Compound & Symmetry & System & Theory & Remark & Result \\
\hline
an adatom of F on free-standing monolayer arsenene (buckled honeycomb) & - & - & rev-vdW-DF2 & not checked against measurements & ΔH$_f$(q = 0) vs F$_2$ gas -1.81 eV \\
GaN & No. 186 & wurtzite, uniaxial tension along [0001], all other stress components relaxed & RPBE & the same calculation in r2SCAN missed its lab check & ideal tensile strength (ITS, first local maximum in true stress) 26.1 GPa \\
gas-phase reaction between MoO$_2$Cl$_2$ and NH$_3$ yielding the addition product Mo(NH$_2$O)(OH)Cl$_2$ & - & - & PBE0-D3(BJ)//ωB97X-D3(BJ) & not checked against measurements & enthalpic barrier at 298 K from infinitely separated reactants along the triplet reaction path 299.4 kJ/mol \\
amorphous WO$_3$ with 4.1 × 10¹⁴ OH/cm² (model of W native oxide) & - & reaction RuO4 → RuO4 (which only trades O with the surface, and is left with no bond to it), surface cell area 1.46 nm² & r2SCAN+rVV10 & this method missed its lab check on barriers; one patch of a glass that a learned potential made; the saddle covers only part of the step; the saddle may be that of another motion & barrier height measured from the adsorbed state 1.18 eV; saddle-point energy relative to the isolated reactants 0.49 eV \\
a-InGaZnO (In:Ga:Zn = 3:1:2) & - & Zn atom (bonded to 4 O; 2.86 Å from the defect) at interstitial H (charge +1; as a hydroxyl; nearest metals Ga at 2.7 Å, In at 2.8 Å, In at 2.8 Å, In at 2.8 Å and Zn at 2.9 Å) & HSE06 on r2SCAN geometries & such values missed their lab check; a learned potential made the glass; includes a lasting rearrangement of the glass & ⁶⁷Zn quadrupole coupling C_Q (eQV_zz/h) 41.7 MHz \\
SiH$_2$Cl$_2$ adsorbate on the clean (111) surface of nickel & - & coverage 1.20 per nm², reacted: split into SiHCl (on Ni), H (on Ni) and Cl (on Ni), 1 Si-H and 1 Si-Cl bonds opened & r2SCAN+rVV10 & - & nonlocal correlation contribution to the adsorption energy (dispersion) -0.48 eV \\
*CH$_2$CC → *CH$_2$C + *C on β-Mo$_2$N(001) (Mo/N-terminated) & - & - & harmonic transition-state theory on optB88-vdW//rev-vdW-DF2 & the same calculation in rev-vdW-DF2 missed its lab check on barriers; the program warned about an electronic state & log10 of the forward rate constant in s⁻¹ at 200 °C -3.3; log10 of the forward rate constant in s⁻¹ at 300 °C -0.3; log10 of the forward rate constant in s⁻¹ at 400 °C 1.9 \\
clean Ge(001)-2×1 & - & reaction BH3(g) → BH2* + H* (dissociative adsorption; BH2 goes to the Ge atom and H to the Si atom) at the two atoms of one dimer (bare Ge and bare Si), 2.56 nm² cell & RPBE//r2SCAN+rVV10 & r2SCAN+rVV10 missed its lab check on barriers & ΔE‡ (from the adsorbed state) 0.14 eV; energy of the transition state above the separated reactants -1.05 eV \\